Computed values

harmonic transition-state theory on RPBE//rev-vdW-DF2 gives bond scission in SiClN(CH3)2* yielding SiN(CH3)2* + Cl* on Si-terminated HfSi(210) (axes chosen so that b < c < a) a log10(kf/s⁻¹) at 200 °C of 10.1, a log10(kf/s⁻¹) at 300 °C of 10.6, a log10(kf/s⁻¹) at 400 °C of 10.9 and a log10 of the reverse rate constant in s⁻¹ at 300 °C, per site at unit coverages of 8.0.
harmonic transition-state theory on r2SCAN+rVV10//rev-vdW-DF2 predicts that the reaction H2* → 2 H* on Rh(211) precovered with 7.5 O per nm² (1.07 nm² cell) (remark: the same calculation in rev-vdW-DF2 missed its lab check on clean surfaces' barriers; the slab's lower magnetic state isn't used) has a log10(kf/s⁻¹) at 200 °C of 13.0, a log10(kf/s⁻¹) at 300 °C of 13.1, a log10(kf/s⁻¹) at 400 °C of 13.1 and a log10 of the reverse rate constant in s⁻¹ at 300 °C, per site at unit coverages of 9.9.
harmonic transition-state theory on optB88-vdW//rev-vdW-DF2 gives SiI2CH3* → SiICH3* + I* on the Mo/Si-terminated (110) surface of tetragonal MoSi2 (remark: the same calculation in rev-vdW-DF2 missed its lab check on barriers; further bonds break past the saddle) a log10(kf/s⁻¹) at 200 °C of 11.5, a log10(kf/s⁻¹) at 300 °C of 11.7, a log10(kf/s⁻¹) at 400 °C of 11.9 and a log10 of the reverse rate constant in s⁻¹ at 300 °C, per site at unit coverages of 12.9.
harmonic transition-state theory on optB88-vdW//rev-vdW-DF2 gives the reaction Cu(hfac)(cod)* → Cu(cyclo[CH2CH2CHCHCH2CHCHCH])(hfac)* + H* on Al-terminated θ-CuAl2(001) precovered with 13.7 H per nm² (1.83 nm² cell, cod: 1,5-cyclooctadiene, hfac: hexafluoroacetylacetonate) (remark: the same calculation in rev-vdW-DF2 missed its lab check on clean surfaces' barriers; the surface itself rearranges; the layer rearranges into a higher form than its reference, and a lower one may exist; an adsorbed state may be short-lived; it may split as it lands; may include a further rebuilding of the surface; may be too fast, as any rise to the separated fragments isn't counted) a log10(kf/s⁻¹) at 200 °C of -5.3, a log10(kf/s⁻¹) at 300 °C of -2.1 and a log10(kf/s⁻¹) at 400 °C of 0.2.
harmonic transition-state theory on RPBE//rev-vdW-DF2 gives the reaction Ir(Me-amd)(CO)2* → Ir(CH3NC(CH3)NCH2)(CO)2* + H* on Ir(111) precovered with 15.5 Zn per nm² (1.61 nm² cell, Me-amd: N,N'-dimethylacetamidinate) (remark: may be too fast, as any rise to the separated fragments isn't counted; the reactant is unbound in this method, so this means little) a log10(kf/s⁻¹) at 200 °C of -6.9, a log10(kf/s⁻¹) at 300 °C of -3.6 and a log10(kf/s⁻¹) at 400 °C of -1.2.
harmonic transition-state theory on r2SCAN+rVV10//rev-vdW-DF2 gives the reaction Zr(cyclo[CCHCHCHCH])(CH3)2(Cp)* → Zr(CH3)2(Cp)* + cyclo[CCHCHCHCH]* on Al-terminated D023-ZrAl3(110) (remark: the same calculation in rev-vdW-DF2 missed its lab check on barriers; no saddle was found on the path) a log10(kf/s⁻¹) at 200 °C of 11.1, a log10(kf/s⁻¹) at 300 °C of 11.5, a log10(kf/s⁻¹) at 400 °C of 11.7 and a log10 of the reverse rate constant in s⁻¹ at 300 °C, per site at unit coverages of 10.5.
harmonic transition-state theory on rev-vdW-DF2 gives the surface reaction CHCHCHCHCH_ads → CHCHCH_ads + C2H2_ads on NiAl(100), Al termination (remark: this method missed its lab check on barriers) a log10(kf/s⁻¹) at 200 °C of 5.9, a log10(kf/s⁻¹) at 300 °C of 7.3, a log10(kf/s⁻¹) at 400 °C of 8.2 and a log10 of the reverse rate constant in s⁻¹ at 300 °C, per site at unit coverages of -0.3.
harmonic transition-state theory on r2SCAN+rVV10//rev-vdW-DF2 predicts that I loss from cyclo[CH(SiI2)CHCHCHCH]* to the surface, giving cyclo[CH(SiI)CHCHCHCH]* + I*, on Si/Ti-terminated Ti5Si3(0001) (remark: the same calculation in rev-vdW-DF2 missed its lab check on barriers; the surface itself rearranges; run without spin, with rev-vdW-DF2's change with spin added; the program warned about an electronic state) has a log10(kf/s⁻¹) at 200 °C of 4.9, a log10(kf/s⁻¹) at 300 °C of 6.3 and a log10(kf/s⁻¹) at 400 °C of 7.3.
harmonic transition-state theory on RPBE//rev-vdW-DF2 gives the surface reaction RuF5* → RuF4* + F* on CsCl-type RuSi (110), Ru/Si-terminated, carrying 14.4 Si per nm² beforehand (lateral cell area: 0.97 nm²) (remark: an adsorbed state may be short-lived; it may split as it lands; no saddle was found on the path; may be too fast, as any rise to the separated fragments isn't counted; further bonds break past the saddle) a log10(kf/s⁻¹) at 200 °C of 13.0, a log10(kf/s⁻¹) at 300 °C of 13.1 and a log10(kf/s⁻¹) at 400 °C of 13.1.
harmonic transition-state theory on r2SCAN+rVV10//rev-vdW-DF2 gives the reaction SiHOC(CH3)(CHC(CH3)(O))* → SiOC(CH3)(CHC(CH3)(O))* + H* on Ru(10-11) (remark: the same calculation in rev-vdW-DF2 missed its lab check on barriers; the saddle is mainly another motion than the bond's breaking) a log10(kf/s⁻¹) at 200 °C of 12.2, a log10(kf/s⁻¹) at 300 °C of 12.3, a log10(kf/s⁻¹) at 400 °C of 12.4 and a log10 of the reverse rate constant in s⁻¹ at 300 °C, per site at unit coverages of 5.8.
harmonic transition-state theory on RPBE//rev-vdW-DF2 predicts that the reaction SiH4* + F* → SiH3* + HF* on Si-terminated PtSi(011) (axes b < a < c) precovered with 5.1 F per nm² (1.58 nm² cell) (remark: it may split as it lands; the surface itself rearranges; the barrier may be too high, as the path starts above the reactants' lowest state) has a log10 of the site-normalized forward rate constant in s⁻¹ at unit coverages, 200 °C of -10.5, a log10 of the site-normalized forward rate constant in s⁻¹ at unit coverages, 300 °C of -6.6 and a log10 of the site-normalized forward rate constant in s⁻¹ at unit coverages, 400 °C of -3.8.
harmonic transition-state theory on rev-vdW-DF2 predicts that the reaction CuI* → Cu* + I* on Al/Cu-terminated η2-CuAl(001) (axes b < c < a) (remark: this method missed its lab check on barriers; the saddle has no imaginary mode on a rigid slab) has a log10(kf/s⁻¹) at 200 °C of 7.8, a log10(kf/s⁻¹) at 300 °C of 8.6, a log10(kf/s⁻¹) at 400 °C of 9.1, a log10 of the reverse rate constant in s⁻¹ at 300 °C, per site at unit coverages of 11.1 and a log10 of the reaction probability per gas-surface collision at 300 °C of 0.0.
harmonic transition-state theory on r2SCAN+rVV10//rev-vdW-DF2 gives CoH(PF3)* → Co(PF3)* + H* on Co/Si-terminated CoSi2(110) (remark: the same calculation in rev-vdW-DF2 missed its lab check on barriers) a log10(kf/s⁻¹) at 200 °C of 12.8, a log10(kf/s⁻¹) at 300 °C of 12.8, a log10(kf/s⁻¹) at 400 °C of 12.9 and a log10 of the reverse rate constant in s⁻¹ at 300 °C, per site at unit coverages of 6.3.
harmonic transition-state theory on rev-vdW-DF2 gives the reaction Ru(Me-amd)2(CO)2* → Ru(Me-amd)(CO)2* + Me-amd* on Al-terminated RuAl(100) precovered with 4.3 C2H5 per nm² (1.61 nm² cell, Me-amd: N,N'-dimethylacetamidinate) (remark: this method missed its lab check on clean surfaces' barriers; the barrier may be too high, as the path starts above the reactants' lowest state; only an estimate, as no saddle converged; may be too fast, as any rise to the separated fragments isn't counted) a log10(kf/s⁻¹) at 200 °C of -9.8, a log10(kf/s⁻¹) at 300 °C of -6.5, a log10(kf/s⁻¹) at 400 °C of -4.2 and a log10 of the reactive sticking coefficient at 300 °C, neglecting site blocking by the layer of -19.0.
harmonic transition-state theory on r2SCAN+rVV10//rev-vdW-DF2 predicts that the elementary step MoOF4* + Si* ⟶ MoOF3* + SiF* on Si-precovered Mo(110) at 10.7 Si per nm² (lateral cell area: 1.12 nm²) (remark: the same calculation in rev-vdW-DF2 missed its lab check on clean surfaces' barriers; an adsorbed state may be short-lived; a lower path, on which other bonds change too, may exist; the barrier may be too low, as DFT didn't follow the whole path; DFT didn't follow the whole path; may be too fast, as any rise to the separated fragments isn't counted) has a log10 of the site-normalized forward rate constant in s⁻¹ at unit coverages, 200 °C of 3.9, a log10 of the site-normalized forward rate constant in s⁻¹ at unit coverages, 300 °C of 5.4 and a log10 of the site-normalized forward rate constant in s⁻¹ at unit coverages, 400 °C of 6.4.
harmonic transition-state theory on RPBE//rev-vdW-DF2 gives the reaction Sc(N(CH3)2)2* → Sc(CH3NCH2)(N(CH3)2)* + H* on Sc/Si-terminated ScSi(010) (axes c < a < b) (remark: the barrier may be too low, as DFT didn't follow the whole path) a log10(kf/s⁻¹) at 200 °C of 7.6, a log10(kf/s⁻¹) at 300 °C of 8.6, a log10(kf/s⁻¹) at 400 °C of 9.2 and a log10 of the reverse rate constant in s⁻¹ at 300 °C, per site at unit coverages of 3.1.
harmonic transition-state theory on RPBE//rev-vdW-DF2 gives H transfer to the surface (SiH3Cl* → SiH2Cl* + H*) on the Si-terminated NbSi2(10-12) slab with a preadsorbed Cl layer of 9.1 atoms nm⁻² (lateral cell area: 1.53 nm²) (remark: the surface itself rearranges; the layer rearranges into a lower form than its reference; an adsorbed state may be short-lived; the layer has a lower arrangement that the search missed; counts from the reactant's rearranged layer; the top may be too high, as its layer is in a higher form than the reactant's; the search may have missed a lower arrangement of the layer; may include a further rebuilding of the surface; the barrier may be far too high, as the top wasn't joined to the reactant; no saddle, as the path falls straight to the products; the reactant is unbound in this method, so this means little) a log10(kf/s⁻¹) at 200 °C of 0.1, a log10(kf/s⁻¹) at 300 °C of 1.8 and a log10(kf/s⁻¹) at 400 °C of 3.0.
harmonic transition-state theory on r2SCAN+rVV10//rev-vdW-DF2 gives the transfer of one chlorine atom from SiH2Cl2* to the surface, leaving SiH2Cl*, on CoSi(100) (Co/Si-terminated, 4.3 preadsorbed PF3/nm²) (lateral cell area: 1.17 nm²) (remark: the same calculation in rev-vdW-DF2 missed its lab check on clean surfaces' barriers; the barrier may be too low, as DFT didn't follow the whole path; the slab's lower magnetic state isn't used) a log10(kf/s⁻¹) at 200 °C of 4.8, a log10(kf/s⁻¹) at 300 °C of 6.2, a log10(kf/s⁻¹) at 400 °C of 7.1, a log10 of the reverse rate constant in s⁻¹ at 300 °C, per site at unit coverages of 3.4 and a log10 of the reactive sticking coefficient at 300 °C, neglecting site blocking by the layer of -1.4.
harmonic transition-state theory on rev-vdW-DF2 gives the reaction NiH(tmeda)Cl* → Ni(tmeda)Cl* + H* on Al-terminated Ni2Al3(10-11) (tmeda: tetramethylethylenediamine) (remark: this method missed its lab check on barriers) a log10(kf/s⁻¹) at 200 °C of 8.5, a log10(kf/s⁻¹) at 300 °C of 9.4, a log10(kf/s⁻¹) at 400 °C of 10.0 and a log10 of the reverse rate constant in s⁻¹ at 300 °C, per site at unit coverages of 8.4.
harmonic transition-state theory on rev-vdW-DF2 gives the reaction SiH3CH3* → SiH2CH3* + H* on Si-terminated MnP-type RhSi(011) (axes b < a < c) precovered with 4.4 PF3 per nm² (1.58 nm² cell) (remark: this method missed its lab check on clean surfaces' barriers) a log10(kf/s⁻¹) at 200 °C of 10.0, a log10(kf/s⁻¹) at 300 °C of 10.1, a log10(kf/s⁻¹) at 400 °C of 10.2 and a log10 of the reverse rate constant in s⁻¹ at 300 °C, per site at unit coverages of 8.4.
harmonic transition-state theory on rev-vdW-DF2 gives the surface reaction AlCl3* → AlCl2* + Cl* on aluminum-terminated Al3Ti(110) precovered with 3.6 N(CH3)2/nm² (lateral cell area: 1.4 nm²) (remark: this method missed its lab check on clean surfaces' barriers; the barrier may be too high, as the path starts above the reactants' lowest state; may be too fast, as any rise to the separated fragments isn't counted) a log10(kf/s⁻¹) at 200 °C of -0.9, a log10(kf/s⁻¹) at 300 °C of 1.6, a log10(kf/s⁻¹) at 400 °C of 3.3 and a log10 of the reactive sticking coefficient at 300 °C, neglecting site blocking by the layer of -1.0.